DFT results

compound & case & method & remark & effective U parameter (correlation energy) [eV] \\
\hline
N occupying the oxygen site in a-InGaZnO$_4$ cooled from the melt at 270 K/ps & on a fourfold-coordinated O site with Zn (1.89, 1.95, 2.10 Å) and In (2.17 Å) neighbors in the pristine host & r2SCAN & a learned potential made the glass; not checked against measurements, and a related check on crystals missed; a single hole may be bound too weakly; one site in one model & -0.08 \\